[r2SCAN] BaCu6Ge2S8 [#57]: hole mass (along a) = 1.3 m_e, hole mass (along c) = 2.0 m_e, hole mass (along b) = 5.3 m_e
[r2SCAN+rVV10] sodium actinium chloride NaAcCl4 [#141]: hole mass (in the ab plane) = 2.0 m_e, hole mass (along c) = 0.97 m_e
[r2SCAN+rVV10] francium manganese sulfide Fr2Mn3S4 [#72]: hole mass (along a) = 2.2 m_e, hole mass (along b) = 12 m_e, hole mass (along c) = 30 m_e
[r2SCAN+rVV10] scandium(III) telluride (Sc2Te3) [#71]: hole mass (along a) = 0.12 m_e, hole mass (along b) = 0.32 m_e, hole mass (along c) = 0.43 m_e
[r2SCAN+U] chromium titanium oxide CrTi6O12 [#2]: hole mass (at 19° from [1−10]) = 6.1 m_e, hole mass (at 12° from the normal to the ab plane) = 16 m_e, hole mass (at 23° from [110]) = 28 m_e
[r2SCAN] K-Zn-Pb compound K2ZnPb [#63]: hole mass (along a) = 0.56 m_e, hole mass (along c) = 0.72 m_e, hole mass (along b) = 2.2 m_e
[r2SCAN+rVV10] thallium samarium tin bromide TlSmSnBr6 [#149]: hole mass (in the ab plane) = 1.7 m_e, hole mass (along c) = 3.4 m_e
[r2SCAN] sodium manganese titanium selenide Na2Mn2TiSe6 [#12]: hole mass (along b) = 0.60 m_e, hole mass (along a) = 0.65 m_e, hole mass (normal to the ab plane) = 12 m_e
[r2SCAN+rVV10] KSbS3 [P21]: hole mass (at 29° from [101]) = 0.47 m_e, hole mass (along b) = 1.8 m_e, hole mass (along [10−1]) = 3.7 m_e
[r2SCAN] silver gold fluoride AgAuF3 [#14]: hole mass (along b) = 7.5 m_e, hole mass (along c) = 22 m_e
[r2SCAN+rVV10] C13H11CuN3O2S [P-1]: hole mass (at 22° from [11−1]) = 24 m_e, hole mass (at 9° from [1−10]) = 50 m_e
[r2SCAN] thorium iron hydride ThFeH6 [#166]: hole mass (in the ab plane) = 4.8 m_e, hole mass (along c) = 5.7 m_e
[r2SCAN] TmBi2O4I [#123]: hole mass (in the ab plane) = 0.48 m_e
[r2SCAN+rVV10] rubidium lead bromide (RbPbBr3) [#63]: hole mass (along c) = 0.45 m_e, hole mass (along b) = 1.0 m_e, hole mass (along a) = 1.1 m_e
[r2SCAN] calcium lanthanum platinum oxide CaLa2PtO6 [#14]: hole mass (along b) = 2.3 m_e, hole mass (at 10° from c) = 3.0 m_e, hole mass (at 10° from the normal to the bc plane) = 3.6 m_e
[r2SCAN+rVV10] potassium holmium erbium telluride K2HoErTe4 [#10]: hole mass (along a) = 0.36 m_e, hole mass (along b) = 0.36 m_e, hole mass (normal to the ab plane) = 2.3 m_e
[r2SCAN+rVV10] potassium americium bromide KAmBr3 [#63]: hole mass (along a) = 2.4 m_e, hole mass (along c) = 3.6 m_e
[r2SCAN] lithium neodymium gadolinium fluoride Li2NdGdF8 [#82]: hole mass (in the ab plane) = 27 m_e, hole mass (along c) = 22 m_e
[r2SCAN+rVV10] rubidium magnesium tin bromide Rb3Mg2SnBr9 [#164]: hole mass (in the ab plane) = 1.1 m_e, hole mass (along c) = 11 m_e
[r2SCAN+rVV10] C10H8Br2N2Zn [C2/c]: hole mass (along c) = 0.51 m_e, hole mass (along b) = 26 m_e, hole mass (normal to the bc plane) = 42 m_e
[r2SCAN+rVV10] HgGa2TeS3 [#1]: hole mass (at 6° from [10−1]) = 0.30 m_e, hole mass (at 3° from the normal to the ac plane) = 1.2 m_e, hole mass (at 14° from [101]) = 3.1 m_e
[r2SCAN+rVV10] potassium yttrium indium sulfide K4Y3InS8 [#166]: hole mass (in the ab plane) = 0.77 m_e, hole mass (along c) = 4.0 m_e
[r2SCAN] potassium gallium oxide K3GaO3 [#12]: hole mass (at 13° from [101]) = 8.2 m_e, hole mass (at 19° from [10−1]) = 23 m_e
[r2SCAN+U] barium iron chromium oxide BaFeCr2O8 [#2]: hole mass (at 2° from a) = 6.6 m_e
[r2SCAN+rVV10] potassium sodium osmium chloride KNaOsCl6 [#149]: hole mass (in the ab plane) = 11 m_e
[r2SCAN] Lu(CO3)(OH) [#19]: hole mass (along a) = 1.9 m_e, hole mass (along b) = 5.3 m_e
[r2SCAN+rVV10] CdH2Cl2 [#12]: hole mass (along a) = 2.6 m_e, hole mass (along b) = 2.6 m_e
[r2SCAN] CsRb2CdF5 [Immm]: hole mass (along a) = 0.68 m_e
[r2SCAN] HgCdO2 [R-3m]: hole mass (in the ab plane) = 1.5 m_e, hole mass (along c) = 0.95 m_e
[r2SCAN] scandium aluminum fluoride ScAl2F9 [#164]: hole mass (in the ab plane) = 3.3 m_e, hole mass (along c) = 3.7 m_e
[r2SCAN+rVV10] rubidium calcium copper chloride RbCaCuCl4 [#11]: hole mass (along b) = 1.6 m_e, hole mass (at 3° from a) = 18 m_e
[r2SCAN+rVV10] C12H20OS4 [#2]: hole mass (at 5° from [01−1]) = 5.3 m_e, hole mass (at 18° from the normal to the bc plane) = 25 m_e